DFT results

PET-MAD-S 1.6 (machine-learned potential) run on SrAuSi (I-4m2) finished: B0 = 61 GPa
WC run on KRb3Cl4F4 (Amm2) finished: CBM effective mass = 1.61 mₑ
DFT (r2SCAN) run on In2GaAl3As4Sb2 (Cm) finished: highest zone-center phonon frequency of the computed cell = 352.3 1/cm, mixing energy relative to In₃Al₃As₄Sb₂ and Ga₃Al₃As₄Sb₂ in the Cm structure = 22.73 meV per atom
DFT (LDA) run on cubic AlAu₂Ti (Fm3̄m), keeping the TiAu₂In lattice (remark: doubtful: the average over energy may be far from the value at the Fermi level itself, and can even change the other way) finished: density of states within about 0.2 eV of the Fermi energy = 0.616 states/eV per atom